Simulation summary

the gas-phase reaction Al(N(CH3)2)2I → AlH(N(CH3)2)I + CH3NCH2 was studied in transition-state theory on PBE0-D3(BJ) with Lindemann falloff (remark: the same calculation in ωB97M-V missed its lab check on main-group rates; the saddle lies below the separated products), where its log10 of the rate coefficient in s⁻¹ at 300 °C with N₂ as bath gas at 100 Pa equals -1.8.